DFT results

Calculations on HCOOH on iridium(111) with a Me-amd precoverage of 2.5 per nm² (1.61 nm² cell, Me-amd: N,N'-dimethylacetamidinate) with rev-vdW-DF2 yield a longest O-C bond length within the adsorbate of 1.34 Å, a C-H bond length within the adsorbate of 1.12 Å and a O-H bond length within the adsorbate of 1.01 Å.
Calculations on the reaction SiH3* → SiH2* + H* (decomposition of an adsorbed fragment; the group's H moves to a surface Ga atom that is three or more bonds from its site, and its Si atom bonds to a surface N atom that is two bonds from its site) at two bonded surface atoms (Ga-H and N-SiH3) on otherwise unpassivated GaN(10-10) surface (slab model with a 1.32 nm² lateral cell) with r²SCAN+rVV10 yield a H-Ga distance at the transition state (a bond that the reaction forms) of 1.75 Å, a Si-N distance at the transition state (a bond that the reaction forms) of 2.21 Å, a Si-H distance at the transition state (a bond that the reaction breaks) of 1.79 Å and a lower bound on the transition state's imaginary frequency of 165 cm-1.
With RPBE ΔSCF on r²SCAN+rVV10 geometries, we obtain for a surface Ti atom (bonded to 7 Si, and to N of the adsorbate; 0.3 Å above the adsorbate-free surface's top heavy atom) beside intact adsorbed W(NtBu)2(NMe2)2 on bare C54-TiSi2(001) (coverage 0.64 per nm²) (remark: its lab check passed, but had no case like this; the thin slab distorts; the surface is metastable, as it has a lower form; partly dissociated, with a bond stretched by over 18%; its calibration, in a metal, may not carry over; a bond of the surface opens) a core-level Ti 2p3/2 binding energy (from the Fermi level, calibrated to one measured line) of 454.13 eV.
With r²SCAN-D4//ωB97X-D3(BJ), we obtain for the gas-phase dissociative ionization e⁻ + P(NMe2)2 → P(NMe2) + NMe2⁺ (rearranged) + 2 e⁻ (remark: not checked against measurements) a thermochemical threshold energy at 0 K of 8.62 eV.
With r²SCAN+rVV10, we obtain for the band of the symmetric Hf-Cl stretch of Cl bonded to Hf (one mode per cell) at the reacting site after the step HfCl4 → HfCl3* + Cl* on adsorbate-free (001) face of monoclinic-phase WO3 (computational cell 1.1 nm² in area) (remark: not checked against measurements; the product may have lower forms; less sure, as it couples to atoms that were held) an infrared intensity (per cell, field normal to the surface) of 23 km/mol.
With r²SCAN+rVV10, we obtain for a GaSe-type In2SSe homobilayer with S-terminated inner faces and Se-terminated outer faces in AbbA BccB stacking, In pairs in the middle of each layer (stacking notation starts at the bottom, capitals mark anions) (remark: not checked against measurements) an interlayer spacing between the facing atomic planes of 2.974 Å, an electrostatic potential step (vacuum above minus below) of 34.2 mV, an interlayer shear mode of rigid layers of 15.1 cm-1, an interlayer breathing mode of rigid layers of 24.9 cm-1, a mean electrostatic potential at the upper layer's atoms minus the lower's of 33.0 mV and an electron transfer from the lower layer to the upper of -0.31 ×10¹² cm⁻².
Calculations on B on the N site next to Si at the B position (B(N)–Si(B)) in hexagonal boron nitride (at the measured lattice, charge -1, atom: B with 2 B at 1.60 Å and 1 Si at 1.75 Å, part of the defect) with r²SCAN ΔSCF (remark: such values missed their lab check, which had only other elements) yield a core-level B 1s binding-energy shift (relative to the perfect crystal) of -6.44 eV, an initial-state part of the B 1s shift (relative to the perfect crystal) of -5.22 eV and a final-state (screening) part of the B 1s shift (relative to the perfect crystal) of -1.22 eV.
Calculations on a Zn atom (neighbours O at 1.95, 2.01, 2.08, 2.09 and 2.33 Å; nearest metal Zn at 2.83 Å; 3.82 Å from the defect) at interstitial H (charge +1; as a hydroxyl; nearest metals In at 2.6 Å, Zn at 2.7 Å, In at 2.8 Å, In at 2.8 Å and Ga at 2.9 Å) in amorphous In-Ga-Zn-O (In:Ga:Zn = 5:1:6) with HSE06 on r²SCAN geometries (remark: such values missed their lab check; a learned potential made the glass) yield a quadrupole coupling C_Q of ⁶⁷Zn of 30.8 MHz and a field-gradient asymmetry η of 0.54.
Calculations on Pb on C's site in Si2CN4 (Aea2) with DD-RSH-CAM yield a zero phonon line (electron capture at charge 0) of 3.78 eV, a relaxation energy (electron capture at charge 0) of 1.05 eV, a mean phonon energy (electron capture at charge 0) of 76 meV, a classical barrier to nonradiative capture (electron capture at charge 0) of 1.77 eV, an emission peak if radiative (electron capture at charge 0) of 2.73 eV and an emission width at 300 K (electron capture at charge 0) of 0.70 eV.
Calculations on an O atom (neighbours Ga at 1.85 Å (which has 4 O), Zn at 1.99 Å (4 O), Zn at 2.05 Å (4 O), Zn at 2.06 Å (4 O)) in amorphous In-Ga-Zn oxide (In:Ga:Zn = 2:1:3) (defect-free, quenched sample 3) with LAK ΔSCF on r²SCAN geometries (remark: not checked against measurements; a learned potential made the glass) yield a core-level O 1s binding-energy shift (relative to its element's mean in the defect-free film) of 0.69 eV.
With HSE06 on r²SCAN geometries, we obtain for substitutional Al on the Si site at the 90° Shockley partial dislocation in silicon (Fd-3m) (Burgers vector 1/6⟨112⟩, line along ⟨110⟩, glide plane (111), core structure: glide set, with the single-period reconstruction, one defect per 15.4 Å of line) (remark: the same calculation in r2SCAN missed its lab check) a binding energy to the dislocation (positive if they attract, Fermi level 0.1 eV above the valence band) of 0.54 eV and a binding energy to the dislocation (positive if they attract, Fermi level 0.98 eV above the valence band) of 0.48 eV.
Calculations on a gain peak (mostly the antisymmetric C-H stretch of CH3 bonded to N) in the infrared difference spectrum (after less before, reacting groups only, field normal to the surface, 20 cm-1 line width) of the step SiMe3(NMe2) → SiMe3* + NMe2* on bare GaAs(110) surface with no adsorbates (computational cell 1.4 nm² in area) with r²SCAN+rVV10 (remark: not checked against measurements; the product may have lower forms) yield an infrared intensity gained (per cell, as that of one line of the same height) of 46 km/mol.
Calculations on Rh at the Zr position (Rh(Zr)) in monoclinic zirconium dioxide (charge 0, spin 1/2, about C1 symmetry, nucleus: Zr with 7 O at 2.06 to 2.28 Å, 3.41 Å from the atom with the most spin) with DD-PBE0 on HSE06 geometries yield a net spin on the atom (in its Voronoi cell) of 0.001 electrons.
With r²SCAN on HSE06 geometries, we obtain for Al at the Hf position next to Ta at the Hf position (Al(Hf)–Ta(Hf)) in ferroelectric orthorhombic hafnia (charge -1, spin 1/2, about C1 symmetry, nucleus: O with 1 Ta at 2.04 Å and 2 Hf at 2.10 to 2.15 Å, 2.04 Å from the atom with the most spin) (remark: the electron may be partly the host's own; in a test radical the isotropic part was over 25% off the all-electron value) an isotropic ¹⁷O hyperfine coupling a of -0.77 MHz and an axial ¹⁷O hyperfine coupling b (A∥ = a + 2b) of -3.72 MHz.
With r²SCAN+rVV10, we obtain for an unsupported ultrathin film of rutile-phase TiO2 (P42/mnm) consisting of 10 cation planes parallel to (001) ((2×2) surface cell of 84 Å², 4 HF adsorbed per side) (remark: not checked against measurements) a spacing between cation layers 1 and 2 (counted from the surface, mean of both faces) of 1.196 Å, a spacing between cation layers 2 and 3 (counted from the surface, mean of both faces) of 1.733 Å, a spacing between cation layers 3 and 4 (counted from the surface, mean of both faces) of 1.260 Å, a spacing between cation layers 4 and 5 (counted from the surface, mean of both faces) of 1.684 Å and a spacing between cation layers 5 and 6 (counted from the surface, mean of both faces) of 1.280 Å.
With ωB97M-V/C-PCM//B3LYP-D4, we obtain for the aqueous oxidation of the Ge-H bond of Ge(GeH3)3-H (a cluster model of germanium) by H2O2 with F⁻ (3 further explicit waters, etchant at 1 mol/L, its parts already together, one-step oxidation) (remark: this method missed its lab check; probably too high, as this functional overestimates saddles with a long O-O bond) a Gibbs energy of the transition state relative to the separated reactants (Ge-O forms, H-O forms, Ge-H breaks, O-O breaks and H transfer, 25 °C) of 165.5 kJ/mol.
Calculations on Si at the Ga position next to Si at the Ga position (Si(Ga)–Si(Ga)) in zinc blende gallium(III) phosphide (F-43m) (charge +1, spin 1/2, about C2v symmetry, nucleus: Si with 4 P at 2.28 to 2.31 Å, part of the defect and with the most spin, mean of 2 alike) with HSE (remark: the isotropic part lacks core polarization) yield a principal ²⁹Si hyperfine value (smallest in size) of -325 MHz, a principal ²⁹Si hyperfine value (middle in size) of -333 MHz and a principal ²⁹Si hyperfine value (largest in size) of -366 MHz.
Calculations on the reaction Mo(PhMe)2* → Mo(cyclo[C(CH2)CHCHCHCHCH])(PhMe)* + H* on Mo(110) precovered with 9.1 CO per nm² (slab area 1.75 × 10⁻¹⁴ cm² per cell) with r²SCAN+rVV10//rev-vdW-DF2 (remark: the same calculation in rev-vdW-DF2 missed its lab check on clean surfaces' barriers) yield an activation barrier from the adsorbed reactant of 0.18 eV and an energy of the transition state less that on the clean surface, both relative to the gas of -0.17 eV.
With HSE, we obtain for Co at the Zn position (Co(Zn)) in zinc blende ZnS (total magnetic moment 3 μB for q = 0 and 2 μB for q = -1) (remark: such values missed their lab check) an emission width at 0 K (hole capture at charge -1) of 0.20 eV.
Calculations on C at the Al position next to Y at the Al position (C(Al)–Y(Al)) in alpha-aluminum oxide (charge +2, C1 symmetry, local vibrational mode: the 2nd highest of 3) with HSE06 at r²SCAN's lattice (remark: its lab check passed, but had no case like this) yield a harmonic wavenumber of 1448 cm-1.
With transition-state theory on r²SCAN+rVV10, we obtain for the reaction Si-O + CH3OH → Si-OCH3 + H-O of one molecule with one Si-O bond in amorphous silicon oxycarbide with 9% C and no H (modelled as Si42C10O64) (at one 1.67 Å bond picked for a low transition state, with the attacked Si bonded to 4 O, and the leaving O to 2 Si at an angle of 133° to the bond) (remark: not checked against measurements; the glass is a bond-switching model; other bonds change too; may be several orders of magnitude too high; no tunnelling or back reaction) a log10 of the rate per bond in s⁻¹ (in equilibrium with the gas at 1 bar, 25 °C) of 5.6.
Calculations on BH3* on Pt(111) with detailed balance with unit sticking on r²SCAN+rVV10//rev-vdW-DF2 (remark: the same calculation in rev-vdW-DF2 missed its lab check on binding energies) yield a log10 of the desorption rate constant in s⁻¹ (200 °C) of -13.8, a log10 of the desorption rate constant in s⁻¹ (300 °C) of -8.5 and a log10 of the desorption rate constant in s⁻¹ (400 °C) of -4.8.
With r²SCAN, we obtain for an extra Ag atom in amorphous Ni55W45 (relaxed from the largest voids, mean over sites) (remark: a learned potential made the glass) a Bader charge of Ag (at rest) of -0.41 e, a Bader volume of Ag (at rest) of 15.4 Å³, a magnetic moment of Ag (at rest) of 0 μB and a distance from Ag to its nearest atom (at rest) of 2.50 Å.
With r²SCAN + harmonic transition-state theory, we obtain for Ar(i) diffusion in titanium trialuminide (I4/mmm) (Ar replacing Al at rest, the Al atom expelled, D along [001] (slowest direction)) (remark: not checked against measurements; the lowest interstitial has a host atom off its site, which may take a high barrier to reach; in the undisturbed crystal it would dissolve less, bind to vacancies much more strongly and perhaps move faster; one saddle of the network is mostly a move of host atoms, with an assumed prefactor; most of the impurity would be trapped at vacancies, so a measured diffusivity would be lower; reaching this path from the most stable site may cost more) a log10 of the diffusivity in m²/s (100 °C) of -32.7, a log10 of the diffusivity in m²/s (400 °C) of -21.2, a log10 of the diffusivity in m²/s (800 °C) of -15.9, an activation energy of diffusion (Arrhenius slope at 400 °C) of 1.91 eV and a log10 of the diffusion prefactor D0 in m²/s (400 °C) of -6.9.